{"formula": "Ge₆S₃Se₂Te", "sg": "Cm", "case": "Te_{Se}× (site 2 of 2), 36-atom host supercell, chemical potentials taken from the elemental phases", "xc": "PET-MAD-S 1.6 (machine-learned potential)", "remark": "doubtful: it relaxed to a cell whose proportions differ from the given one's by over 8%", "defect formation energy [eV]": 0.37}
{"formula": "Mg₄Zn₃O₇", "sg": "R3", "case": "V_{O}× (site 1 of 3), 28-atom host supercell, chemical potentials taken from the elemental phases", "xc": "r2SCAN", "defect formation energy [eV]": 6.03}
{"formula": "TiMo₃C₂N₂", "sg": "P3m1", "case": "Ti_{Mo}× (site 1 of 3), 32-atom host supercell, chemical potentials taken from the elemental phases", "xc": "PBEsol", "defect formation energy [eV]": -0.92}
{"formula": "Ga₂AlN₂P", "sg": "P6₃mc", "case": "V_{Al}×, 36-atom host supercell, chemical potentials taken from the elemental phases", "xc": "PBEsol", "defect formation energy [eV]": 4.69}
{"formula": "dimolybdenum nitride (Mo₂N)", "sg": "Pmmn", "case": "V_{Mo}× (14-fold site), 24-atom host supercell, N-rich regime", "xc": "PBEsol", "defect formation energy [eV]": 2.62}
{"formula": "ScZnGaAl", "sg": "Pmmm", "case": "Sc_{Al}×, 32-atom host supercell, chemical potentials taken from the elemental phases", "xc": "r2SCAN", "defect formation energy [eV]": 0.53}
{"formula": "TiIrSi", "sg": "P31m", "case": "V_{Si}× (next to 6 Ir and 3 Ti), 27-atom host supercell, chemical potentials taken from the elemental phases", "xc": "PBEsol", "defect formation energy [eV]": 2.58}
{"formula": "ZrTi₂AgN", "sg": "P4/mmm", "case": "V_{Ti}×, 30-atom host supercell, chemical potentials taken from the elemental phases", "xc": "r2SCAN+D3(BJ)-ATM", "defect formation energy [eV]": 2.21}
{"formula": "Ta₂CrS₆", "sg": "C2/m", "case": "V_{S}× (next to 2 Cr and 1 Ta), 36-atom host supercell, chemical potentials taken from the elemental phases", "xc": "HSE06", "remark": "doubtful: it includes the strain energy of another functional's geometry", "defect formation energy [eV]": 2.07}
{"formula": "Pb₄SnSeTe₄", "sg": "I4mm", "case": "V_{Pb}× (site 4 of 4), 30-atom host supercell, chemical potentials taken from the elemental phases", "xc": "r2SCAN+rVV10", "remark": "doubtful: it includes the strain energy of another functional's geometry", "defect formation energy [eV]": 2.12}
{"formula": "ZrNbTe₄", "sg": "C2/m", "case": "Te_{Nb}×, 36-atom host supercell, chemical potentials taken from the elemental phases", "xc": "r2SCAN+D3(BJ)", "defect formation energy [eV]": 2.23}
{"formula": "W2V2S7Se", "sg": "P3m1", "case": "neutral V vacancy (next to 6 S), 36-atom cell, from the pure elements", "xc": "r2SCAN", "remark": "doubtful: it includes the strain energy of another functional's geometry", "defect formation energy [eV]": 5.73}
{"formula": "CaCoOS", "sg": "Cmc2₁", "case": "Coᵢ×, 32-atom host supercell, chemical potentials taken from the elemental phases", "xc": "BEEF-vdW", "remark": "doubtful: it includes the strain energy of another functional's geometry", "defect formation energy [eV]": 2.33}
{"formula": "CdGa₂Se₂Te₂", "sg": "P1", "case": "V_{Ga}× (site 2 of 2), 35-atom host supercell, chemical potentials taken from the elemental phases", "xc": "r2SCAN", "defect formation energy [eV]": 3.22}
{"formula": "Sr3Pt7Au2", "sg": "C2/m", "case": "neutral Pt vacancy (6-fold site), 36-atom cell, from the pure elements", "xc": "PBEsol", "remark": "doubtful: it relaxed to a cell whose proportions differ from the given one's by over 8%", "defect formation energy [eV]": 2.02}
{"formula": "Sr₆IrRh", "sg": "Amm2", "case": "Cᵢ×, 24-atom host supercell, chemical potentials taken from the elemental phases", "xc": "HSE06", "remark": "doubtful: it includes the strain energy of another functional's geometry", "defect formation energy [eV]": 0.97}
{"formula": "La₃Sb₂S", "sg": "P3̄m1", "case": "V_{S}×, 24-atom host supercell, chemical potentials taken from the elemental phases", "xc": "HSE06", "remark": "doubtful: it includes the strain energy of another functional's geometry", "defect formation energy [eV]": 4.88}
{"formula": "SrTa3O6", "sg": "R3m", "case": "neutral Ta vacancy, 50-atom cell, from the pure elements", "xc": "PBEsol", "defect formation energy [eV]": -0.10}
{"formula": "Hf2Ta3Si4", "sg": "P21/c", "case": "neutral Si vacancy (next to 4 Hf, 1 Si and 4 Ta), 36-atom cell, from the pure elements", "xc": "PBEsol", "defect formation energy [eV]": 2.79}
{"formula": "In2S3", "sg": "Fddd", "case": "neutral In vacancy (site 2 of 2), 40-atom cell, S-rich", "xc": "r2SCAN", "defect formation energy [eV]": 3.56}
{"formula": "ZrTa3C4", "sg": "R-3m", "case": "neutral Ta vacancy (site 2 of 2), 32-atom cell, from the pure elements", "xc": "PBEsol", "defect formation energy [eV]": 4.81}
{"formula": "ordered In₀.₄Ga₀.₂Al₀.₄N", "sg": "I4̄m2", "case": "Al_{Ga}×, 50-atom host supercell, chemical potentials taken from the elemental phases", "xc": "HSE06", "remark": "doubtful: it includes the strain energy of another functional's geometry", "defect formation energy [eV]": -1.75}
{"formula": "Ti₄C₂PSe", "sg": "P6̄m2", "case": "V_{Ti}× (site 1 of 2), 32-atom host supercell, chemical potentials taken from the elemental phases", "xc": "r2SCAN+SOC", "remark": "doubtful: it includes the strain energy of another functional's geometry", "defect formation energy [eV]": 4.38}
{"formula": "Co₃Ag₂Cu₃", "sg": "Cm", "case": "V_{Cu}× (next to 3 Ag, 5 Co and 4 Cu), 24-atom host supercell, chemical potentials taken from the elemental phases", "xc": "r2SCAN", "defect formation energy [eV]": 0.87}
{"formula": "MnCoPtAl", "sg": "F4̄3m", "case": "V_{Al}×, 32-atom host supercell, chemical potentials taken from the elemental phases", "xc": "r2SCAN", "defect formation energy [eV]": 4.25}
{"formula": "Ti2AgAl3", "sg": "Amm2", "case": "neutral Al vacancy (site 3 of 3), 36-atom cell, from the pure elements", "xc": "PBEsol", "defect formation energy [eV]": 2.55}
{"formula": "Mg₃Y₃IrCuZn", "sg": "P3", "case": "Ir_{Mg}×, 27-atom host supercell, chemical potentials taken from the elemental phases", "xc": "PBEsol", "defect formation energy [eV]": -0.24}
{"formula": "Ti₃TaCoAl₅", "sg": "P4mm", "case": "V_{Al}× (site 5 of 5), 40-atom host supercell, chemical potentials taken from the elemental phases", "xc": "r2SCAN", "defect formation energy [eV]": 3.22}
{"formula": "WPd₁₂Sn₃", "sg": "P4/mmm", "case": "V_{Pd}× (site 3 of 5), 32-atom host supercell, chemical potentials taken from the elemental phases", "xc": "AM05", "remark": "doubtful: it includes the strain energy of another functional's geometry", "defect formation energy [eV]": 1.56}
{"formula": "AuGaSe₂", "sg": "Cc", "case": "V_{Ga}×, 32-atom host supercell, chemical potentials taken from the elemental phases", "xc": "HSE06", "remark": "doubtful: it includes the strain energy of another functional's geometry", "defect formation energy [eV]": 3.85}
{"formula": "SrCoRuGe₂", "sg": "I4̄m2", "case": "Ruᵢ×, 25-atom host supercell, chemical potentials taken from the elemental phases", "xc": "BEEF-vdW", "remark": "doubtful: it includes the strain energy of another functional's geometry", "defect formation energy [eV]": 2.31}
{"formula": "Ti₄P₃", "sg": "I4̄3d", "case": "V_{Ti}×, 28-atom host supercell, P-rich regime", "xc": "SevenNet-0 (machine-learned potential)", "defect formation energy [eV]": -0.11}